[DFT (PBEsol)] actinium copper oxide Ac2Cu2O5 (C2/m) (remark: without LO-TO splitting): highest zone-center phonon = 626 cm-1
[PBEsol+DMFT] iron nickel silicide FeNi14Si (P4/mmm): largest lasting moment of a d shell in the paramagnet = 2.582 μB, largest instantaneous moment of a d shell = 2.810 μB